Q: What does MACE-MPA-0 (machine-learned potential) give for NbTaLi$_2$O$_6$(11-20) surface (R-3) (5.2-Å-thick slab)?
A: The specific surface energy is 0.78 J/m^2.

Q: What does optB88-vdW give for a neutral Se vacancy (site 2 of 6) in Zn$_2$CdMg$_3$Se$_6$ (P3m1) (36-atom cell, μ$_i$ = μ$_i$(pure element)) (remark: doubtful: it includes the strain energy of another functional's geometry)?
A: The defect formation energy is 3.59 eV.